Simulation summary

At the LAK level, PtAg2Au (space group P4/mmm) (remark: doubtful: it includes the strain energy of another functional's geometry) shows an energy of mixing from PtAg3 and PtAu3 in the Pm-3m structure of -49.40 meV/atom.
At the RPA@r²SCAN level, Pt2AgAu5 (space group I4/mmm) shows an energy of mixing from PtAg3 and PtAu3 in the Pm-3m structure of -12.05 meV/atom.
According to DFT (PBEsol), Pt2Ag3Au3 (space group Fmmm) (remark: doubtful: the cell and its end members may not have kept one structure) has an energy of mixing from PtAg3 and PtAu3 in the Pm-3m structure of -35.55 meV/atom.